First-principles data

formula, method, remark, valence band step from WTeSe to GaS [eV]
WTeSe on GaS, r2SCAN+rVV10 with HSE06 band edges, this method failed a lab check: barrier for holes, -1.431